* NiPd$_2$Ga$_8$ (C2/m, No. 12): r2SCAN meta-GGA interband ε2 (0.5 eV) 100, interband ε2 (0.75 eV) 68, interband ε2 (1 eV) 56, interband ε2 (1.25 eV) 42, interband ε2 (1.5 eV) 36, interband ε2 (2 eV) 26
* Sc$_3$Ru$_3$Sn$_2$Si (P$\bar{6}$2m, No. 189): r2SCAN meta-GGA interband ε2 (0.5 eV) 3.4, interband ε2 (0.75 eV) 8.7, interband ε2 (1 eV) 24, interband ε2 (1.25 eV) 24, interband ε2 (1.5 eV) 27, interband ε2 (2 eV) 17
* ScRhCu$_2$ (I4/mmm, No. 139): r2SCAN meta-GGA interband ε2 (3 eV) 25, interband ε2 (5 eV) 9.0
* CaPd$_3$Bi$_2$ (C2/m, No. 12): r2SCAN meta-GGA interband ε2 (0.5 eV) 70, interband ε2 (0.75 eV) 39, interband ε2 (1 eV) 26, interband ε2 (1.25 eV) 25, interband ε2 (1.5 eV) 19, interband ε2 (2 eV) 13
* SrRh$_2$Cu (R3m, No. 160): r2SCAN meta-GGA interband ε2 (0.5 eV) 40, interband ε2 (0.75 eV) 27, interband ε2 (1 eV) 23, interband ε2 (1.25 eV) 22, interband ε2 (1.5 eV) 19, interband ε2 (2 eV) 22
* CsV$_2$OS$_2$ (P4/mmm, No. 123): r2SCAN meta-GGA interband ε2 (0.5 eV) 0.01, interband ε2 (0.75 eV) 0.01, interband ε2 (1 eV) 0.01, interband ε2 (1.25 eV) 0.01, interband ε2 (1.5 eV) 0.02, interband ε2 (2 eV) 0.80
* HfZr$_4$Zn$_3$ (P4/mmm, No. 123): r2SCAN meta-GGA interband ε2 (3 eV) 16, interband ε2 (5 eV) 8.7
* Ta$_2$RuB$_2$ (P4/mbm, No. 127): r2SCAN meta-GGA interband ε2 (0.5 eV) 50, interband ε2 (0.75 eV) 48, interband ε2 (1 eV) 41, interband ε2 (1.25 eV) 29, interband ε2 (1.5 eV) 32, interband ε2 (2 eV) 21